Calculated properties

1. K2SbOF5 [P31], (0001) surface: r2SCAN+rVV10 specific surface energy 0.30 J/m^2
2. tetragonal Y$_3$SiN$_4$F (112) [I4/mcm]: r²SCAN specific surface energy 1.42 J/m^2
3. monoclinic As$_2$P$_2$S$_7$ (010) [P2$_1$/c]: r2SCAN+rVV10 specific surface energy 0.21 J/m^2
4. orthorhombic LiScSiO$_4$ (121) [Pnma]: r²SCAN specific surface energy 1.27 J/m^2
5. monoclinic Ba$_{16}$TiOsW$_6$O$_{40}$ (10$\bar{1}$) [Cm]: r²SCAN (remark: may be polar) specific surface energy 0.58 J/m^2
6. KPb14RuO16 [P4mm], (001) surface: r2SCAN+rVV10 specific surface energy 0.18 J/m^2
7. cubic Ti$_3$TaC$_4$ (100) [Pm$\bar{3}$m]: r²SCAN specific surface energy 1.75 J/m^2
8. CaCeHfPN5 [Fmmm], (011) surface, another cut: r²SCAN (remark: may be polar) specific surface energy 2.18 J/m^2
9. monoclinic CuAl$_3$PN$_5$ (102) [P2$_1$]: r²SCAN specific surface energy 1.96 J/m^2
10. Li3TaO4 [Pmn21], (010) surface: r²SCAN specific surface energy 0.52 J/m^2
11. cubic MoBe$_2$ (100) [Fd$\bar{3}$m]: r²SCAN specific surface energy 3.48 J/m^2
12. orthorhombic PtSi (111): r²SCAN specific surface energy 1.36 J/m^2
13. monoclinic SrGe (001) [P2$_1$/c]: r²SCAN specific surface energy 0.65 J/m^2
14. Tl4TiO4 [I-4], (110) surface: r2SCAN+rVV10 specific surface energy 0.23 J/m^2
15. orthorhombic ordered Cd$_{0.75}$Zn$_{0.25}$O (001) [Pmn2$_1$]: r²SCAN specific surface energy 0.77 J/m^2
16. rhombohedral AgAl$_4$ (10$\bar{1}$7) [R$\bar{3}$m]: r²SCAN specific surface energy 0.94 J/m^2
17. orthorhombic AlNbMoO$_6$ (100) [Cmmm]: r2SCAN+rVV10 specific surface energy 1.35 J/m^2
18. tetragonal NbNi$_5$Zn$_2$Sb$_2$ (001) [I4/mmm]: r²SCAN specific surface energy 0.59 J/m^2
19. monoclinic Ag$_4$Ru$_4$O$_{13}$ (11$\bar{1}$) [P2/c]: r²SCAN specific surface energy 0.88 J/m^2
20. rhombohedral TiTa$_4$N$_5$ (10$\bar{1}$7) [R$\bar{3}$m]: r²SCAN specific surface energy 2.72 J/m^2
21. rhombohedral IrPtAlSi$_3$ (01$\bar{1}$5) [R3m]: r²SCAN specific surface energy 1.41 J/m^2
22. monoclinic YbGa$_7$Al$_7$SiAs$_{16}$ (001) [C2]: r²SCAN specific surface energy 0.70 J/m^2
23. monoclinic SrYMgTaO$_6$ (001) [P2$_1$]: r²SCAN specific surface energy 1.35 J/m^2
24. Zn2Sn2AsP3 [C2], (201) surface: r²SCAN specific surface energy 0.84 J/m^2
25. tetragonal NiGa$_2$ (111) [I4/mmm], no spin: r²SCAN specific surface energy 1.30 J/m^2
26. hexagonal ScRe$_3$N$_6$ (0001) [P6$_3$22]: r²SCAN (remark: may be polar) specific surface energy 2.57 J/m^2
27. trigonal Ca$_2$CuAl$_2$Si$_3$ (01$\bar{1}$2) [P3m1]: PBEsol specific surface energy 0.84 J/m^2
28. monoclinic TaW$_2$Mo (221) [C2/m]: r²SCAN specific surface energy 3.27 J/m^2
29. perovskite SrGeO$_3$ (110): r²SCAN specific surface energy 1.31 J/m^2
30. NiAs-type VTe [P63/mmc], (11-20) surface: r2SCAN+rVV10 specific surface energy 1.22 J/m^2
31. PdSn2 [Cmce], (111) surface: r²SCAN specific surface energy 0.60 J/m^2
32. hexagonal NaY$_2$Al$_7$C$_7$ (0001) [P6$_3$/mmc]: r²SCAN (remark: may be polar) specific surface energy 1.10 J/m^2